At the transition-state theory on r2SCAN+rVV10 level, a lone Ir adatom on stepped Cu(111) at the B step (triangular microfacet) (remark: this method missed its lab check on barriers; the adatom is metastable, as it's lower once it enters or rearranges the surface; the prefactor is assumed, and may be tenfold off; only a scale, as the barrier is under 3 kT) shows an exchange rate per path for step descent at 25 °C of 3.8e+11 s⁻¹, an exchange rate per path for step descent at 100 °C of 5.3e+11 s⁻¹, an exchange rate per path for step descent at 250 °C of 7.6e+11 s⁻¹ and an exchange rate per path for step descent at 400 °C of 9.4e+11 s⁻¹. According to transition-state theory on RPBE with PBEsol's prefactor, one Ti adatom at the A step of Ru(0001), the step with a square microfacet (remark: the same calculation in r2SCAN+rVV10 missed its lab check on barriers; the prefactor is assumed, and may be tenfold off) has an exchange rate per path for step descent at 25 °C of 1.1e+07 s⁻¹, an exchange rate per path for step descent at 100 °C of 1.5e+08 s⁻¹, an exchange rate per path for step descent at 250 °C of 2.8e+09 s⁻¹ and an exchange rate per path for step descent at 400 °C of 1.4e+10 s⁻¹. At the transition-state theory on RPBE with PBEsol's prefactor level, one Mo adatom at the A step of Rh(111), the step with a square microfacet (remark: the same calculation in r2SCAN+rVV10 missed its lab check on barriers; the adatom is metastable, as it's lower once it enters or rearranges the surface; the prefactor is assumed, and may be tenfold off) shows an exchange rate per path for step descent at 25 °C of 3.8e+08 s⁻¹, an exchange rate per path for step descent at 100 °C of 2.4e+09 s⁻¹, an exchange rate per path for step descent at 250 °C of 1.9e+10 s⁻¹ and an exchange rate per path for step descent at 400 °C of 6.2e+10 s⁻¹. At the transition-state theory on r2SCAN+rVV10 with RPBE's prefactor level, a single Al adatom at a B step (with a triangular microfacet) of Co(0001) (remark: this method missed its lab check on barriers; the prefactor is assumed, and may be tenfold off) shows an exchange rate per path for step descent at 25 °C of 2.6e+10 s⁻¹ and an exchange rate per path for step descent at 100 °C of 6.3e+10 s⁻¹. According to transition-state theory on PBEsol with r2SCAN+rVV10's prefactor, a lone Al adatom at a B-type step edge on the Al(111) surface (remark: the same calculation in r2SCAN+rVV10 missed its lab check on barriers; the prefactor is assumed, and may be tenfold off; only a scale, as the barrier is under 3 kT) has an exchange rate per path for step descent at 25 °C of 3.2e+12 s⁻¹, an exchange rate per path for step descent at 100 °C of 3.3e+12 s⁻¹, an exchange rate per path for step descent at 250 °C of 3.4e+12 s⁻¹ and an exchange rate per path for step descent at 400 °C of 3.4e+12 s⁻¹. At the transition-state theory on PBEsol level, a lone iridium adatom at an A step on Ir(111) whose edge has cobalt in every second site (remark: the same calculation in r2SCAN+rVV10 missed its lab check on barriers; the adatom is metastable, as it's lower once it enters or rearranges the surface; the added element's arrangement is assumed; the prefactor is assumed, and may be tenfold off) shows an exchange rate per path for step descent at 25 °C of 1.5e+10 s⁻¹ and an exchange rate per path for step descent at 100 °C of 4.2e+10 s⁻¹. According to transition-state theory on r2SCAN+rVV10 with PBEsol's prefactor, a single Mo adatom at a close-packed step, with Co in every second site of its edge, of Mo(110) (remark: this method missed its lab check on barriers; the added element's arrangement is assumed; the prefactor is assumed, and may be tenfold off) has an exchange rate per path for step descent at 25 °C of 3.1e+06 s⁻¹, an exchange rate per path for step descent at 100 °C of 4.6e+07 s⁻¹, an exchange rate per path for step descent at 250 °C of 9.9e+08 s⁻¹ and an exchange rate per path for step descent at 400 °C of 5.5e+09 s⁻¹. According to transition-state theory on PBEsol with r2SCAN+rVV10's prefactor, a single Re adatom at an A step (with a square microfacet) of Re(0001) (remark: the same calculation in r2SCAN+rVV10 missed its lab check on barriers; the prefactor is assumed, and may be tenfold off) has an exchange rate per path for step descent at 25 °C of 0.51 s⁻¹, an exchange rate per path for step descent at 100 °C of 190 s⁻¹, an exchange rate per path for step descent at 250 °C of 150000 s⁻¹ and an exchange rate per path for step descent at 400 °C of 6.5e+06 s⁻¹.